Calculated properties

With rev-vdW-DF2 on r²SCAN+rVV10 geometries, we obtain for the reaction Si-CH3 + H2S → Si-SH + CH4 of one molecule with one Si-CH3 bond in hydrogenated amorphous silicon carbide (SiC:H) with 42% H (modelled as Si40C44H60) (at one 1.86 Å bond picked as typical, with the attacked Si bonded to 4 C, and the leaving C to 3 H and 1 Si at angles of 107°, 113° and 114° to the bond) (remark: the same calculation in r2SCAN+rVV10 missed its lab check on reaction energies; the glass is a bond-switching model) a reaction energy E<sub>rxn</sub> (w.r.t. the isolated molecule and bare glass, by-product outgassed, negative if downhill) of -0.85 eV.